Computed values

Formula & Case & Theory & Remark & C_Q(¹⁷O) [MHz] \\
\hline
InGaZnO$_{4}$ (amorphous, low density, 4.75 g/cm³) & O atom (bonded to 1 In and 2 Ga; 3.66 Å from the defect) at interstitial H (charge -1; as a hydroxyl; nearest metals Ga at 2.4 Å, In at 2.5 Å, In at 2.6 Å, In at 2.8 Å and Ga at 3.0 Å) & LAK on r²SCAN geometries & such values missed their lab check; a learned potential made the glass; it may ionize in a larger cell; metals trap two of the electrons, and in HSE06 such forms are almost never as stable as charge +1 & 4.89 \\